Simulation summary

formula, space group, method, result
TlAgF2, Amm2, r2SCAN shifted to the HSE06 gap, "refractive index along the a axis at 589 nm 2.98; refractive index along the b axis at 589 nm 2.10; n (E ∥ c, λ = 589 nm) 2.36"
Ca1 Cu2 F12, "P-4m2, #115", r2SCAN+rVV10 shifted to the HSE06 gap, "refractive index perpendicular to the c axis at 589 nm 2.62; n (E ∥ c, λ = 589 nm) 2.45"
As2 Na1 Pb2 Rb1, "P3m1, #156", r2SCAN shifted to the HSE06 gap with spin–orbit coupling, "refractive index perpendicular to the c axis at 589 nm 4.22; n (E ∥ c, λ = 589 nm) 3.07"
C7H2Ag2O6, "C2/c, #15", r2SCAN+rVV10 shifted to the HSE06 gap, refractive index at 589 nm in a direction 39° from the a axis 1.69; principal index of refraction at λ = 589 nm with vibration direction 32° from c 2.04; refractive index along the b axis at 589 nm 2.32
Ag2 Cl4 Li1 Na1, "Pmn2_1, #31", r2SCAN+rVV10 shifted to the HSE06 gap, "refractive index along the a axis at 589 nm 1.92; refractive index along the b axis at 589 nm 1.90; n (E ∥ c, λ = 589 nm) 1.90"
Cr3 Mn1 O16 P4, "Pm, #6", r2SCAN+U shifted to the HSE06 gap, refractive index at 589 nm in a direction 32° from the a axis 1.86; refractive index along the b axis at 589 nm 1.87; principal index of refraction at λ = 589 nm with vibration direction 33° from c 1.97
In1 Mn2 O6 Sc1, "R3, #146", r2SCAN+U shifted to the HSE06 gap, "refractive index perpendicular to the c axis at 589 nm 2.44; n (E ∥ c, λ = 589 nm) 3.41"
C5H12CuIN2S, "P-1, #2", r2SCAN+rVV10 shifted to the HSE06 gap, RI at 589 nm (vibration direction 4° from b) 1.75; principal index of refraction at λ = 589 nm with vibration direction 19° from c 1.76; refractive index at 589 nm in a direction 22° from the a axis 2.03